Computed values

compound; symmetry; theory; bulk modulus [GPa]
Sc₆Si₂Se₃S; C2/m; r²SCAN; 86
SrCaAu₂As₂; P3̄m1; r²SCAN; 66
Zn₂MnS₃; Cc; r²SCAN; 72
Pd₅InTe; P4/mmm; r²SCAN; 138
Ti₃Pt₂Zn₂; Cmmm; r²SCAN; 164
Sr3CaNi2W2O12; P1; r2SCAN+U; 155
C₂₄H₁₆Cl₄Cu₂FeN₈; P1̄; r2SCAN+rVV10; 19
CoNiZnAl; P4mm; r²SCAN; 159
Ru2HfGe; Fm-3m; r²SCAN; 233
Sc3MgNi8; R3m; r²SCAN; 153
SmCrO₄; I4₁22; r2SCAN+U; 133
MnPdZn₂; I4/mmm; r²SCAN; 125
BiHfGe2O8; I-4m2; r²SCAN; 181
FeCo₂; Cmcm; r²SCAN; 200
AgGaSiO₄; I4̄; r²SCAN; 87
Ho₅Au₂Bi; I4/mcm; r²SCAN; 69